DFT results

Formula & System & Theory & Remark & Result \\
\hline
In2O3 with an amorphous structure & one H2 molecule, lowest-energy solute site in one amorphous cell, centred 2.06 Å from the nearest atom of the solute-free host, minimum solute–host separation r(H–O) = 1.80 Å & r²SCAN+rVV10 & not checked against measurements; a learned potential made the glass; for the intact gas, which may also react with the glass & binding energy of the dissolved species in the host (free gas as zero, negative if bound) -0.02 eV; E_sol(with ZPE) − E_sol(without ZPE) 0.13 eV \\
CHCCHCHCHO/Pt(111) & - & detailed balance with unit sticking on RPBE//rev-vdW-DF2 & the same calculation in rev-vdW-DF2 missed its lab check on binding energies & log10(kd/s⁻¹) for desorption at 200 °C 5.4; log10(kd/s⁻¹) for desorption at 300 °C 8.0; log10(kd/s⁻¹) for desorption at 400 °C 9.8 \\
amorphous InGaZnO_x (In/Ga/Zn molar ratio 2/1/2) & In atom (bonded to 5 O; 3.22 Å from the defect) at interstitial H (charge +1; as a hydroxyl; nearest metals In at 2.6 Å, In at 2.7 Å, Ga at 2.7 Å, In at 2.8 Å and In at 3.0 Å) & LAK on r²SCAN geometries & such values missed their lab check, which had only other elements; a learned potential made the glass & C_Q (e²qQ/h) of ¹¹⁵In -236 MHz \\
wurtzite beryllium monoxide & boron incorporated on the beryllium sublattice (B_Be), total spin moment of 0 μB in the +1 charge state and 1 μB in the 0 charge state & r²SCAN + one-dimensional multiphonon theory with HSE06 coupling & one charge is never the lowest (negative U); one vibration describes it poorly; from an extrapolated curve; other routes probably dominate; such values missed their lab check badly, and real capture can be far faster & direct multiphonon electron capture cross-section at 300 K, charge state +1 1.1e-19 cm² \\
reaction HfCp2(NH)* → HfCp2* + NH* on Hf/N-terminated HfN(100) & - & r²SCAN+rVV10//rev-vdW-DF2 & the same calculation in rev-vdW-DF2 missed its lab check; an adsorbate's ring lies on the surface, and has nearly left its metal; the barrier may be far too high, as the path may not begin at the reactant's lowest pose & ETS − EIS, with the adsorbed reactant as initial state 2.16 eV \\
zinc blende GaN co-doped with 6.25% Zn and 2.08% W on the cation sites & 0 GPa, Ga44Zn3WN48 quasirandom supercell, single configuration & LDA & not checked against measurements & cell length a 4.468 Å \\
Cl-doped Zn2SnO4 (P4122), 3.12% Cl_O, 1.5×10²¹ cm⁻³ & ordered neutral dopants, site coordinated by 3 Zn + 1 Sn, undoped-host r2SCAN lattice, point symmetry 1, no SOC & TASK on r²SCAN geometries & not checked against measurements & EF − EC (undoped host with the same number of electrons in jellium) 1.301 eV \\
reaction Ru(EtCp)(dmpd)* → Ru(dmpd)* + (EtCp)* on Ru(10-15) precovered with 1.2 dmpd per nm² & 1.69 nm² cell, dmpd: 2,4-dimethylpentadienyl & r²SCAN+rVV10//rev-vdW-DF2 & the same calculation in rev-vdW-DF2 missed its lab check on clean surfaces' barriers; the barrier may be far too high, as the path may not begin at the reactant's lowest pose; the clean surface's value is doubtful; it binds differently on the clean surface & transition-state destabilisation relative to the clean surface, both energies referenced to the gas (positive = less stable) 2.69 eV \\